Within LDA, the silicon (111) surface strained by +0.7% with arsenic on two-thirds of its sites and hydrogen on the rest is found to have an energy of grafting of -0.231 eV per site, an IP of 5.12 eV and an electron affinity of 4.70 eV.